DFT results

crystal & system & functional & remark & result \\
\hline
interstitial C at the Σ3 (111)[1-10] STGB in CsCl-structured RuAl & solute concentration per unit boundary area: 1.62 nm⁻² & r2SCAN & the solute's site lies off the boundary plane & shortest C-Ru distance 1.95 Å; shortest C-Al distance 2.00 Å; Bader charge of the C solute -1.48 e; expansion normal to the boundary, relative to the clean one 0.08 Å \\
interstitial C at the asymmetric 22° grain boundary (10 -9 -1 7)/(5 -11 6 7) in hcp Ru & site ranked 96 of 101 from the most stable by a learned potential, 0.84 solute atoms per nm² & r2SCAN & - & shortest C-Ru distance 1.86 Å; Bader charge of the C solute -0.73 e; Voronoi volume of the C solute 9.6 Å³ \\